Computed values

With HSE06+rVV10 on r²SCAN+rVV10 geometries, we obtain for one Fe atom on free-standing monolayer 1H-WS2 with one S vacancy in the upper face (remark: not checked against measurements) an out-of-plane diffusion barrier across the sheet from the top side, from the landing site of 4.86 eV and a penetration barrier from below, relative to the landing site of 3.18 eV.

With RPBE on r²SCAN+rVV10 geometries, we obtain for single Rh atom on freestanding 1H-WS2 monolayer with two adjacent S vacancies in the top S layer (remark: not checked against measurements) an out-of-plane diffusion barrier across the sheet from the top side, from the landing site of 4.22 eV and a penetration barrier from below, relative to the landing site of 2.41 eV.

Calculations on one P atom on free-standing monolayer h-BN with a single B vacancy with HSE06-D3(BJ) on r²SCAN+rVV10 geometries (remark: r2SCAN+rVV10 missed the one such barrier measured; only between two bound sites, not for getting free; leaving the opening costs more; partly strain, at r2SCAN+rVV10's lattice constant) yield a through-sheet diffusion barrier measured from the landing position of 4.29 eV.

Calculations on single Au adatom on a free-standing pristine 1H-MoSe2 monolayer with rev-vdW-DF2 on r²SCAN+rVV10 geometries (remark: not checked against measurements) yield a through-plane migration barrier across the sheet from the landing site of 3.93 eV.

With rev-vdW-DF2 on r²SCAN+rVV10 geometries, we obtain for a single Ni adatom on suspended single-layer 1H-MoS2 containing one S vacancy in its upper face, at 6% biaxial tension (remark: not checked against measurements; assumes that the spin changes freely) an out-of-plane diffusion barrier across the sheet from the top side, from the landing site of 1.24 eV and a penetration barrier from below, relative to the landing site of 0.42 eV.

With RPBE on r²SCAN+rVV10 geometries, we obtain for single Au atom on freestanding 1H-MoS2 monolayer with two adjacent S vacancies in the top S layer (remark: not checked against measurements) an out-of-plane diffusion barrier across the sheet from the top side, from the landing site of 5.01 eV and a penetration barrier from below, relative to the landing site of 3.42 eV.

Calculations on single Al atom on freestanding monolayer 1H-WSe2 with an O_Se substitutional defect in the upper face with r²SCAN+rVV10 (remark: not checked against measurements) yield an out-of-plane diffusion barrier across the sheet from the top side, from the landing site of 3.08 eV and a penetration barrier from below, relative to the landing site of 2.23 eV.

Calculations on one Sr atom on free-standing pristine monolayer 1H-MoS2 with RPBE on r²SCAN+rVV10 geometries (remark: not checked against measurements; assumes that the spin changes freely) yield a through-plane migration barrier across the sheet from the landing site of 6.94 eV.

With rev-vdW-DF2 on r²SCAN+rVV10 geometries, we obtain for lone Fe atom on substrate-free pristine single-layer graphene (remark: not checked against measurements; assumes that the spin changes freely) a through-plane migration barrier across the sheet from the landing site of 6.48 eV.

With r²SCAN+rVV10, we obtain for single Mg atom on free-standing graphene with a six-atom vacancy (one ring removed) whose 6 edge atoms are substituted by O (remark: not checked against measurements) a through-plane migration barrier across the sheet from the landing site of 0.26 eV.

Calculations on one V atom on free-standing graphene with a divacancy whose 4 rim atoms are replaced by N with r²SCAN+rVV10 (remark: not checked against measurements; leaving the opening costs more) yield a through-plane migration barrier across the sheet from the landing site of 0.12 eV.

With RPBE on r²SCAN+rVV10 geometries, we obtain for one K atom on free-standing monolayer 1T-PtSe2 with one Se vacancy in the upper face (remark: not checked against measurements; may not be converged) an out-of-plane diffusion barrier across the sheet from the top side, from the landing site of 4.04 eV and a penetration barrier from below, relative to the landing site of 3.70 eV.

With rev-vdW-DF2 on r²SCAN+rVV10 geometries, we obtain for one Cr atom on suspended single-layer 1H-MoTe2 containing one Mo vacancy (remark: not checked against measurements; a trap on the path costs more to leave; leaving the opening costs more) a through-plane migration barrier across the sheet from the landing site of 0.11 eV.

Calculations on a lone gallium (Ga) atom on free-standing monolayer hexagonal BN with a single B vacancy whose 3 surrounding atoms are O-substituted with HSE06+rVV10 on r²SCAN+rVV10 geometries (remark: not checked against measurements) yield a through-plane migration barrier across the sheet from the landing site of 3.32 eV.

With r²SCAN+rVV10, we obtain for single Hf atom on a freestanding h-BN monolayer with a tetravacancy made by removing one nitrogen atom and its three nearest neighbours (remark: not checked against measurements; the atom falls into the opening, which then holds it; leaving the opening costs more) a through-plane migration barrier across the sheet from the landing site of 0.00 eV.

With rev-vdW-DF2 on r²SCAN+rVV10 geometries, we obtain for single V atom on suspended 1H-MoS2 monolayer with a 21.8° 5-7 tilt grain boundary having S-S bonds (remark: not checked against measurements; a trap on the path costs more to leave; leaving the opening costs more; this method shows no barrier at that structure) a through-plane migration barrier across the sheet from the landing site of -0.05 eV.